Computed values

PBEsol+DMFT run on TaCoCuAl (F-43m) finished: calculated band-gap energy = 0.00 eV
HSE06 run on HfNbCSn (P63mc) (remark: doubtful: it includes the strain energy of another functional's geometry) finished: formation energy per atom = -0.69 eV/atom
MACE-MPA-0 (machine-learned potential) run on Ba2TlIO6 (R-3) (remark: without LO-TO splitting) finished: highest phonon wavenumber at q = 0 (without LO–TO splitting) = 615 cm-1
LAK run on SrCaAu2Ga2 (P-3m1), [1-100] axis strained uniaxially by -1.5% finished: density of states N(E) averaged over approximately EF ± 0.2 eV = 0.493 states/eV per atom